crystal, system, theory, remark, core-level Al 2p3/2 binding-energy shift (relative to the substrate's own line) [eV]
amorphous Al2O3 with a surface fluorine density of 7.2 nm⁻², "surface Al atom (bonded to F and 4 O, and to I of the adsorbate; 1.9 Å below the adsorbate-free surface's top heavy atom) beside intact adsorbed SiH2I2, adsorption density 0.90 nm⁻²", PBEsol ΔSCF on r²SCAN+rVV10 geometries, "its lab check passed, but had no case like this; one small patch, and a learned potential made the glass; the surface is metastable, as it has a lower form", 0.52
partially F-terminated AlN(0001) (three F to every four top Al atoms), "surface Al atom (bonded to 3 N; 2.0 Å below the adsorbate-free surface's top heavy atom) beside intact adsorbed MoO2Cl2, adsorption density 1.00 nm⁻²", HSE06 ΔSCF on r²SCAN+rVV10 geometries, "its lab check passed, but had no case like this; the slab has an unscreened polarization field; the slab's own field lowers the top's lines by roughly 0.55 eV against the substrate's; a bond of the surface opens", 0.77